Calculated properties

Compound; Symmetry; Case; Theory; Remark; Result; measured
LiSe8; C2/m; -; LDA; -; volume per atom 23.4 A^3/atom; -
Si6Sn2CGe3; Fmm2; -; HSE06; -; compression modulus 80 GPa; -
SrGaAlTe2S2; Pnc2; -; WC; -; volume per atom 27.5 A^3/atom; -
ordered Sr0.25Ca0.75S; P4/mmm; -; HSE06; -; formation energy from the elements -2.31 eV atom⁻¹; -
Ag4Zn2Al; I4/mmm; -; MACE-MPA-0 (machine-learned potential); "doubtful: it relaxed to a cell whose proportions differ from the given one's by over 8%; without LO-TO splitting"; highest phonon wavenumber at q = 0 (without LO–TO splitting) 233 cm⁻¹; -
ordered Cd0.2Zn0.8S0.2Se0.8; I-4m2; -; WC; -; calculated electronic band gap 0.95 eV; -
BaCu2S2; I4_1/amd; -; HSE06; -; calculated electronic band gap 2.71 eV; BaCu2S2 (α, Pnma): band gap = 2.3 eV
BiInO3; Pna21; -1.2% biaxial strain in the (001) plane; r2SCAN; -; "ΔE vs. the undeformed cell 2.255 meV/atom; direction-averaged in-plane stress σip (positive for tension) -2.076 GPa"; -
ordered In0.25Ga0.5Al0.25P; R3m; -; HSE06; -; calculated electronic band gap 2.03 eV; -
Ni2PtMn; P4/mmm; -; MACE-MPA-0 (machine-learned potential); -; "elastic modulus C44 131.8 GPa; ν (Hill average) 0.283; longitudinal wave velocity of the polycrystalline aggregate 5.340 km/s; S-wave velocity of the polycrystalline material 2.936 km/s; Debye characteristic temperature from elastic data 415.9 K"; -
CdZn5S4Te2; Cm; -; PBEsol; -; compression modulus 63 GPa; -
zincblende cadmium(II) selenide; F-43m; -2.4% uniaxial strain along [111]; Stillinger-Weber (force field); -; "ΔE vs. the undeformed cell 4.424 meV/atom; axial stress under uniaxial loading (tensile positive) -2.120 GPa"; -